Computed values

Task: estimate the r2SCAN result for RaTe2O6 (Cmcm).
Answer: mean atoms-in-molecules (AIM) charge on Ra 1.73 e, mean atoms-in-molecules (AIM) charge on Te 2.90 e and mean atoms-in-molecules (AIM) charge on O -1.25 e

Q: What does r2SCAN+rVV10 give for AlCa2O3Cl (P4/nmm)?
A: The mean atoms-in-molecules (AIM) charge on Ca is 1.57 e, the mean atoms-in-molecules (AIM) charge on Al is 2.57 e, the mean atoms-in-molecules (AIM) charge on O is -1.63 e and the mean atoms-in-molecules (AIM) charge on Cl is -0.82 e.

Task: estimate the r2SCAN result for CeAg2UO2Se2 (P4mm).
Answer: mean atoms-in-molecules (AIM) charge on Ag 0.23 e, mean atoms-in-molecules (AIM) charge on Ce 2.00 e, mean atoms-in-molecules (AIM) charge on U 2.15 e, mean atoms-in-molecules (AIM) charge on O -1.34 e and mean atoms-in-molecules (AIM) charge on Se -0.97 e

Q: What does r2SCAN give for Np2Sb (P63/mmc)?
A: The mean atoms-in-molecules (AIM) charge on Np is 0.34 e and the mean atoms-in-molecules (AIM) charge on Sb is -0.69 e.

Task: estimate the r2SCAN result for NdAu2In4 (Pnma).
Answer: mean atoms-in-molecules (AIM) charge on Nd 1.45 e, mean atoms-in-molecules (AIM) charge on Au -1.25 e and mean atoms-in-molecules (AIM) charge on In 0.26 e

Q: What does r2SCAN+rVV10 give for C4H6FO6Tb (C2/m)?
A: The mean atoms-in-molecules (AIM) charge on Tb is 2.35 e, the mean atoms-in-molecules (AIM) charge on H is 0.28 e, the mean atoms-in-molecules (AIM) charge on C is 1.10 e, the mean atoms-in-molecules (AIM) charge on O is -1.26 e and the mean atoms-in-molecules (AIM) charge on F is -0.80 e.

Q: What does r2SCAN+rVV10 give for Pb2OI2 (C2/m)?
A: The mean atoms-in-molecules (AIM) charge on Pb is 1.18 e, the mean atoms-in-molecules (AIM) charge on O is -1.22 e and the mean atoms-in-molecules (AIM) charge on I is -0.57 e.

Q: What does r2SCAN+rVV10 give for LaCa3Se4 (I4/mmm)?
A: The mean atoms-in-molecules (AIM) charge on Ca is 1.46 e, the mean atoms-in-molecules (AIM) charge on La is 1.67 e and the mean atoms-in-molecules (AIM) charge on Se is -1.51 e.

Task: estimate the r2SCAN result for Cu2Te2Se (P-1).
Answer: mean atoms-in-molecules (AIM) charge on Cu 0.30 e, mean atoms-in-molecules (AIM) charge on Te -0.03 e and mean atoms-in-molecules (AIM) charge on Se -0.53 e

Task: estimate the r2SCAN result for Bi2TiZr2Sc (I4mm).
Answer: mean atoms-in-molecules (AIM) charge on Sc 1.36 e, mean atoms-in-molecules (AIM) charge on Zr 0.57 e, mean atoms-in-molecules (AIM) charge on Ti 0.85 e and mean atoms-in-molecules (AIM) charge on Bi -1.68 e

Task: estimate the r2SCAN+rVV10 result for SnNa3K3I8 (R-3m).
Answer: mean atoms-in-molecules (AIM) charge on K 0.82 e, mean atoms-in-molecules (AIM) charge on Na 0.87 e, mean atoms-in-molecules (AIM) charge on Sn 0.98 e and mean atoms-in-molecules (AIM) charge on I -0.76 e

Task: estimate the r2SCAN result for Rh7Mo (Fm-3m).
Answer: mean atoms-in-molecules (AIM) charge on Mo 0.98 e and mean atoms-in-molecules (AIM) charge on Rh -0.14 e

Q: What does r2SCAN+rVV10 give for Ba6As2N (P21/c)?
A: The mean atoms-in-molecules (AIM) charge on Ba is 0.96 e, the mean atoms-in-molecules (AIM) charge on As is -1.92 e and the mean atoms-in-molecules (AIM) charge on N is -1.82 e.

Q: What does r2SCAN+U+rVV10 give for K3Mo2Br9 (P63/m)?
A: The mean atoms-in-molecules (AIM) charge on K is 0.87 e, the mean atoms-in-molecules (AIM) charge on Mo is 1.50 e and the mean atoms-in-molecules (AIM) charge on Br is -0.62 e.

Task: estimate the r2SCAN result for FeNi3Zn (C2/m).
Answer: mean atoms-in-molecules (AIM) charge on Fe 0.41 e, mean atoms-in-molecules (AIM) charge on Ni -0.20 e and mean atoms-in-molecules (AIM) charge on Zn 0.20 e

Task: estimate the r2SCAN result for Sc8CN3S4 (R-3m).
Answer: mean atoms-in-molecules (AIM) charge on Sc 1.74 e, mean atoms-in-molecules (AIM) charge on C -2.24 e, mean atoms-in-molecules (AIM) charge on N -1.98 e and mean atoms-in-molecules (AIM) charge on S -1.44 e